kotulskite (PdTe) (P6₃/mmc)
functional: r²SCAN+rVV10
D_calc: 9.07 g/cm^3
formation energy with respect to competing phases: 14 meV per atom
cohesion energy: 3.84 eV per atom
DOS(EF): 0.52 per eV per atom
experiment: density 9.18 g/cm³ (kotulskite, nickeline type), cohesive energy 626 kJ/mol (heats of formation)

RbYSe₄ (P4/nbm)
functional: r²SCAN+rVV10
D_calc: 4.90 g/cm^3
formation energy with respect to competing phases: -7 meV per atom
cohesion energy: 4.03 eV per atom

Pt₄SiBi₂ (P4/nmm)
functional: r²SCAN+rVV10
D_calc: 14.21 g/cm^3
formation energy with respect to competing phases: 56 meV per atom
cohesion energy: 5.33 eV per atom
DOS(EF): 0.35 per eV per atom

BeWN₂ (R3m)
functional: DFT-r2SCAN
D_calc: 10.34 g/cm^3
formation energy with respect to competing phases: -89 meV per atom
cohesion energy: 6.25 eV per atom

RbZnAlP₂ (P6₃mc)
functional: DFT-r2SCAN
D_calc: 3.48 g/cm^3
formation energy with respect to competing phases: -13 meV per atom
cohesion energy: 3.16 eV per atom

FeF₂ (Pbca)
functional: r²SCAN+U
D_calc: 4.60 g/cm^3
formation energy with respect to competing phases: 29 meV per atom
experiment: FeF2 (rutile, P42/mnm): density 4.28 g/cm³

KB₄N₄Cl (P3m1)
functional: DFT-r2SCAN
D_calc: 1.85 g/cm^3
formation energy with respect to competing phases: 56 meV per atom
cohesion energy: 6.10 eV per atom

Zr₃Zn (P4/mmm), ISPIN = 1
functional: DFT-r2SCAN
D_calc: 6.69 g/cm^3
DOS(EF): 1.04 per eV per atom